DFT results

At the r2SCAN level, tetragonal Pd2Co (space group I4/mmm, No. 139) shows a DOS within ~0.4 eV of E_F of 0.756 states/eV per atom, a spin polarization around the Fermi energy of -61.80 % and a maximum site-projected spin moment of 2.237 μB. According to PET-OMat-S (machine-learned potential), a neutral In interstitial in Au2AgIn2 (space group Pmmn) (30-atom cell, from the pure elements) has a defect formation energy of 0.57 eV. According to LDA, hexagonal Ga2PtMg6 (space group P-62m, No. 189) has a DOS within ~0.4 eV of E_F of 0.346 states/eV per atom. At the HSE06 level, the Zn_Ni defect (6-fold site) in cubic Ni7Ti4Ge6 (space group Im-3m, No. 229) (1 in every 14 substituted) shows a DOS within ~0.4 eV of E_F of 0.604 states/eV per atom. At the PET-OMAD-S (machine-learned potential) level, substitutional zinc on the boron site (site 1 of 2) in Al3 As6 B2 In1 (space group P1, triclinic) (1 out of 8) shows a substitution energy of -1.92 eV. At the HSE06 level, a (11-20) slab of trigonal Al3GaAs2Sb2 (space group P3m1, No. 156) (t_film = 6.3 Å) shows a specific surface energy of 0.58 J/m^2. According to PBEsol, monoclinic TaAs2 (space group C2/m, No. 12) has a calculated energy separation between the highest filled and lowest empty states of 0.000 eV. According to SevenNet-l3i5 (machine-learned potential), orthorhombic AlCo5MoNb (space group Amm2, No. 38) has an average volume per atom of 12.3 Å3/atom. At the MACE-MPA-0 (machine-learned potential) level, the Bi_Sn defect in triclinic SnY2Te4 (space group P-1, No. 2) (1 in every 5 substituted) shows a substitution energy of 0.35 eV. According to HISS, the (010) surface of Rb2CaZn2Se4 (space group C2/m) (6.2 Å film) has an ionization potential (IP) of 4.26 eV. According to r2SCAN, a (001) slab of monoclinic FeRbS2 (space group C2/c, No. 15) (t_film = 9.5 Å) has a net magnetization of 0.62 μ_B/atom. According to HSE06, a film, in (110) orientation, of Mo2Ti (thickness of about 11 Å, with substitution of the outermost Ti by Ta) (remark: doubtful) has a DOS within ~0.2 eV of E_F of 0.559 states/eV per atom.